DFT results

Within GGA-PBEsol, Mg5S4Te (I-4m2) is found to have a direction-averaged hole mass mh (harmonic mean) of 0.609 mₑ.

Within GFN1-xTB (tight binding), orthorhombic InAl5As6 (Pmm2) is found to have a volume of 22.3 Å³ per atom.

Within GGA-PBEsol, zircon-type YVO4 (-1.5% strain applied along the [110] axis) is found to have a unit-cell parameter a of 7.096 angstrom, a cell length c of 6.252 angstrom, a crystallographic density Dx of 4.302 g cm⁻³, an average nearest-neighbor distance ⟨dNN⟩ of 1.805 angstrom, a d_min(V–first shell) of 1.709 angstrom and a largest V–ligand distance in the first coordination shell of 1.709 angstrom. Experimentally, unstrained YVO4 (wakefieldite, I41/amd) has a density of 4.21 g/cm³ (synthetic). Experimentally, unstrained YVO4 (zircon, I41/amd) has a = 7.123, c = 6.291 Å.

Within r2SCAN meta-GGA, monoclinic Cd3HgZn2S6 (Cm) (-1.2% strain applied along the [100] axis) is found to have a unit-cell parameter a of 14.82 angstrom, a lattice constant b of 4.043 angstrom, a cell length c of 9.734 angstrom, a crystallographic density Dx of 5.094 g cm⁻³, an average nearest-neighbor distance ⟨dNN⟩ of 2.419 angstrom and a d_min(S–first shell) of 2.333 angstrom.